1. TiCoGa2, (001) film, about 9 Å thick (on the ordered crystal's own axes), with Al for the outermost Ga: PBEsol ⟨dNN⟩ 2.403 Å, out-of-plane distance between the outermost atoms 8.575 Å, nearest-neighbour separation between a substitutional atom and the host film 2.381 Å
2. TaMnFeSn (space group F-43m), (110) slab, 10.7 Å film: r²SCAN ⟨dNN⟩ 2.608 Å, vertical distance between the film's topmost and bottommost nuclei 9.722 Å, shortest interatomic distance 2.563 Å